{"formula": "amorphous InGaZnO4 with a low mass density of 4.75 g cm⁻³", "case": "O atom (bonded to 2 In and 1 Ga; 3.41 Å from the defect) at interstitial H (charge -1; as a hydroxyl; nearest metals In at 2.7 Å, In at 2.8 Å, In at 2.8 Å, Ga at 2.8 Å and Ga at 2.9 Å)", "xc": "r²SCAN", "remark": "such values missed their lab check; a learned potential made the glass; it may ionize in a larger cell; metals trap two of the electrons, and in HSE06 such forms are almost never as stable as charge +1; includes a lasting rearrangement of the glass; the sign means little, as η is near 1", "C_Q (e²qQ/h) of ¹⁷O [MHz]": 4.13, "asymmetry parameter of the nuclear quadrupole interaction": 0.97}